ordered BaAgAs0.5P0.5 [P-6m2, No. 187] / PBEsol / elastic constant C44: 31.16 GPa / Poisson's ratio (Hill average): 0.244 / longitudinal speed of sound in a polycrystal: 3.986 km/s / transverse speed of sound in a polycrystal: 2.318 km/s / elastic Debye temperature: 258.8 K
Pd5Mg [Cmmm, No. 65] / rMS-RPBEl / volume: 15.0 Å³/atom
AlY3Sb4 [R3m, No. 160] / r²SCAN (remark: doubtful) / mean electronic relative permittivity: 8.362 / long-wavelength refractive index (mean over directions): 2.892
ZnSe, at 1 GPa / PBEsol (remark: doubtful) / static dielectric constant: 10.1 [experiment: ZnSe (F-43m) at ambient pressure: static permittivity 8.66]
chalcopyrite InAgTe2, -0.8% biaxial strain in the (100) plane / HSE06 / lowest optical phonon at the zone centre (negative if imaginary): 31.39 cm⁻¹
ZnLiFrTeSe [C222_1, No. 20] / r2SCAN+SOC / formation energy: -1.12 eV/atom
Pt4HfYGe2 [P-6m2, No. 187] / r²SCAN / formation energy: -0.99 eV/atom
YTaAs [I4/mmm], +0.75% biaxial strain in the (001) plane / HSEsol / lowest optical phonon at the zone centre (negative if imaginary): 124.6 cm⁻¹
ordered Ge0.2Si0.8C [R3m, No. 160], on the lattice of SnSi4C5 / HISS / calculated smallest direct gap: 4.251 eV
D03 WTa3 / r²SCAN / density: 17.36 g/cm³ / mean distance to the nearest neighbour: 2.826 Å / lattice constant a: 6.526 Å / mean distance from the Ta site to its 8 nearest neighbours: 2.826 Å
RbLi2Sb [R-3m] / r²SCAN / hole mass (harmonic mean over directions): 0.347 m_e
WZrSi [Ima2, No. 46] / r²SCAN / electron-phonon coupling constant λ: 0.281 / electrons' mean free path at 300 K: 5.769 nm
LiScO2 [P6_3/mmc, No. 194] / PBEsol / electron effective mass: 0.56 m_e
SnCu2S3 [Imm2, No. 44], at 12 GPa / r²SCAN (remark: without LO-TO splitting) / highest zone-center phonon: 408 cm-1
WVS2Te2 [P3m1, No. 156] / LDA / density of states within about 0.2 eV of the Fermi level: 0.413 states/eV per atom / spin polarisation near the Fermi level: -44.49 % / largest spin moment on one atom: 0.532 μB
Cs2SeSO5 [P1] / HSE06 / calculated band gap: 5.07 eV